Simulation summary

Within GGA-PBEsol, TiNbGe4 (space group F222) is found to have an electrical resistivity at 300 K of 19.8 μΩ cm.
MgPtNiZn (space group I-4m2) was studied in GGA-PBEsol, where its electrical resistivity at 300 K equals 4.7 μΩ cm.